First-principles data

LAK + Boltzmann transport with a constant relaxation time gives CaNi2Ge2 (space group I4/mmm, no. 139) (r2SCAN structure) (remark: the same calculation in r2SCAN missed its lab check on Hall coefficients for a constant mean free path) an initial slope dρ_H/dB of the ordinary Hall resistivity for B ∥ a at 295 K (negative if electron-like) of 1.41 ×10⁻¹⁰ m³/C, an ordinary weak-field Hall coefficient at 295 K with the field along the c axis (negative for electron-like carriers) of 0.594 ×10⁻¹⁰ m³/C and a low-field ordinary Hall constant at 295 K, averaged over field directions (positive if hole-like) of 1.14 ×10⁻¹⁰ m³/C. HSE06-D3(BJ)//r²SCAN+rVV10 gives the etch step (*NH)(*O)2SiF + CH3F(g) → (*O)2SiF2···*NH(CH3) (CH3F adding across the Si-N back bond; NH in place of one of the site's O neighbours) on SiO2(101) (α-cristobalite) with a surface hydroxyl density of 4.9 nm⁻² in the form of single silanols (1.63 nm² cell) (remark: not checked against measurements) an adsorption energy of the reactant in the initial state, negative when bound of -0.31 eV and a product energy with respect to the separated reactants of -0.42 eV. r²SCAN+rVV10 predicts that scandium-doped tetragonal HfO2 (P42/nmc), 6.25% of cation sites, with O vacancies on 1.56% (compensating) plus 3.12% (uncompensated) of O sites (stress-free, one quasi-random Hf30Sc2O61 cell) (remark: the tetragonal cell is distorted, and is tetragonal only on average) has an effective coordination number of Sc of 5.6, an average bond distance of Sc to its bonded neighbors of 2.172 angstrom, an effective coordination number of Hf of 6.5, an average bond distance of Hf to its bonded neighbors of 2.131 angstrom, an effective coordination number of O of 3.4 and an average bond distance of O to its bonded neighbors of 2.134 angstrom. ωB97M-V/SMD//B3LYP-D4 predicts that the aqueous cleavage of the Si-H bond of Si(OH)-H on an edge of a ten-atom cage cut from silicon and capped with H, as on a (100) face (a cluster model of silicon) by OH⁻ (3 further explicit waters, etchant at 1 mol/L, associative path) (remark: this method missed its lab check) has a gas-phase electronic contribution to the activation free energy at 25 °C of 39.0 kJ mol⁻¹, an implicit solvation term in ΔG‡ (25 °C) of 20.0 kJ mol⁻¹, a zero-point vibrational energy (ZPVE) contribution to the Gibbs energy of activation at 25 °C of -1.8 kJ mol⁻¹, a ΔH_therm contribution to ΔG‡(25 °C) of -4.0 kJ mol⁻¹ and an entropic contribution (−TΔS‡) to the Gibbs free energy of activation at 25 °C of 11.9 kJ mol⁻¹. rev-vdW-DF2 gives the reaction Ru(CH2CHCHCH2)(PhEt)* → Ru(cyclo[C(CHCH3)CHCHCHCHCH])(CH2CHCHCH2)* + H* on Ru(0001) precovered with 7.5 H per nm² (1.59 nm² cell, PhEt: ethylbenzene) a carbon-hydrogen distance in the activated complex (bond being broken) of 1.49 angstrom, a TS imaginary mode frequency with a frozen slab (absolute value) of 899 cm^-1, a net adsorbate charge at the transition state from Bader analysis of -0.38 e and a ZPE difference between transition state and initial state of -0.14 eV. ωB97X-D3(BJ) gives gaseous GaH3(py)⁺ (doublet, cation of: trihydrido(pyridine)gallium) a stockholder (Hirshfeld) charge on Ga of 0.51 e, a q_min (Hirshfeld, one terminal H on central Ga) of -0.07 e, a max. Hirshfeld charge per terminal H on central Ga of 0.02 e, a Hirshfeld charge on the pyridine ligand of 0.52 e, a net Hirshfeld spin population at the Ga site of 0.32 and a min ρ_spin(terminal H on central Ga, Hirshfeld) of -0.01. LAK on r²SCAN geometries gives a Ga atom (neighbours O at 1.82, 1.83, 1.88 and 2.10 Å; H at 1.74 Å; nearest metal Ga at 2.98 Å; 1.74 Å from the defect) at an O vacancy holding two H (charge +1; as two H on metals; the missing O was bonded to 1 In, 1 Ga and 2 Zn; nearest metals In at 1.8 Å, Zn at 2.2 Å, Zn at 2.2 Å, Ga at 2.3 Å and Zn at 3.5 Å) in amorphous In-Ga-Zn oxide (In:Ga:Zn = 2:1:1) (remark: a learned potential made the glass; the structure isn't a minimum in HSE06; the isotropic part lacks core polarization; this form is never the stable one in HSE06) an a_iso for ⁶⁹Ga of -61.1 MHz, a ⁶⁹Ga hyperfine tensor eigenvalue closest to zero of -37.4 MHz, an intermediate-magnitude principal component of the gallium-69 hyperfine interaction of -72.0 MHz and a largest-magnitude principal value of the ⁶⁹Ga hyperfine tensor of -74.0 MHz. r²SCAN-D4//ωB97X-D3(BJ) predicts that the gas-phase dissociative electron attachment e⁻ + VOBr → VO + Br⁻ (remark: not checked against measurements) has a 0 K thermochemical limit for the reaction of 0.35 eV. one-shot HSE06 on r²SCAN+rVV10 orbitals and geometries gives an isolated slab of 6 cation layers cleaved from bulk α-Al2O3 (corundum, R-3c) along the (0001) plane (indexed on a 4.8 × 4.8 × 13.0 Å cell, bare) (remark: not checked against measurements; the k-mesh can miss a band edge) a VBM depth below the mean vacuum level of the two faces of 7.48 eV, an electron affinity E_vac − EC (avg. of both sides) of 1.21 eV and a calculated band gap Eg (counting any surface states) of 6.27 eV. ωB97M(2)//PBE0-D3(BJ) predicts that the gas-phase reaction WO2HF → WO2 + HF (remark: not checked against measurements) has a ΔH(298 K) of reaction of 372.4 kJ mol⁻¹. PBE0-D3(BJ) predicts that gaseous Ag(EtCp) has a shortest centre–ligand Ag–C bond length of 2.157 angstrom, an upper end of the range of central Ag to ligand C distances of 3.501 angstrom, an IAO partial charge of the central Ag atom of 0.48 e and a q_Bader(Ag), central atom of 0.34 e. RPBE//rev-vdW-DF2 gives the loss of one O atom from adsorbed CH3O to the Ir(211) surface, leaving CH3* and O* an activation energy (Ea) relative to the adsorbed reactant state of 1.49 eV.